## adsorbate-free Co (0001) facet, surface Co atom (bonded to 9 Co, and to Cl of the adsorbate; level with the adsorbate-free surface's top heavy atom; one of 8 alike) beside reacted InCl3 (split into In (on Co) and 3 × Cl (on Co)), adsorption density 1.19 nm⁻²
r²SCAN+rVV10 results
remark: other products may be lower
minimum bond distance r$_{min}$(Co–Co): 2.41 Å
d$_{max}$(Co–Co): 2.52 Å
distance from surface Co to the bonded Cl atom of the adsorbate: 2.35 Å